Computed values

We ran r2SCAN+rVV10 on the Ir monomer at an A step (square microfacet) on Cu(111) (remark: this method missed its lab check on barriers; the adatom is metastable, as it's lower once it enters or rearranges the surface) and found that its migration barrier on the upper terrace, by hopping is 0.137 eV, its migration barrier along the step bottom, by hopping is 0.624 eV, its barrier for adatom descent by rolling over the step edge, from the upper-edge site is 1.211 eV, its Schwoebel barrier for hopping over the step edge (descent saddle less terrace saddle) is 0.875 eV, its activation energy for step descent via the exchange mechanism, starting at the upper edge is 0.017 eV and its excess energy of the exchange-descent transition state over the terrace-diffusion transition state is -0.319 eV.